r²SCAN+rVV10 gives a free-standing (110) slab of monoclinic (P21/c) Hf$_{0.5}$Zr$_{0.5}$O$_{2}$ with 10 cation layers (bare, with alternating planes of hafnium and zirconium) (remark: not checked against measurements) a mean bond length in cation plane 7 from the higher-E$_{vac}$ surface of 2.132 Å, a mean bond length in cation plane 8 from the higher-E$_{vac}$ surface of 2.126 Å, a mean bond length in cation plane 9 from the higher-E$_{vac}$ surface of 2.130 Å and a mean bond length in cation plane 10 from the higher-E$_{vac}$ surface of 2.072 Å.
r²SCAN+rVV10 gives a polar o-phase (Pca21) ZrO$_{2}$ (011) film with 8 layers of metal ions and vacuum on both sides (bulk polarization along c, 1×2 supercell, OH⁻ on the positive termination and H⁺ on the negative one, each at a coverage of 3 per 76 Å² cell) (remark: not checked against measurements; it may have no barrier to the lower form; only metastable) an average bond length in cation layer 7 from the positive polar surface of 2.143 Å and an average bond length in cation layer 8 from the positive polar surface of 2.081 Å.
r²SCAN+rVV10 gives a polar o-phase (Pca21) HfO$_{2}$ (101) film with 8 layers of metal ions and vacuum on both sides (P ∥ c, F⁻(ads) on the P+ face and substitutional F_O on the P− face, 2 of each per 36 Å² cell) (remark: not checked against measurements; it may have no barrier to the lower form; only metastable) an average bond length in cation layer 7 from the positive polar surface of 2.113 Å and an average bond length in cation layer 8 from the positive polar surface of 2.007 Å.